HSE06 predicts that Y₃ScO₄Br₄ (space group Amm2) has a calculated smallest direct band-gap energy E_g,dir of 5.39 eV.